{"formula": "GaN (gallium mononitride)", "case": "Ge–Mn complex (Ge(Ga)–Mn(Ga)), charge 0, spin 5/2, about C1 symmetry, nucleus: Ga with 4 N at 1.90 to 1.96 Å, 3.18 Å from the atom with the most spin", "xc": "DD-PBE0 on HSE06 geometries", "remark": "the isotropic part lacks core polarization", "⁶⁹Ga isotropic hyperfine coupling [MHz]": 9.65, "Ga-69 dipolar hyperfine constant A_dip (A∥ = A_iso + 2A_dip) [MHz]": 0.60}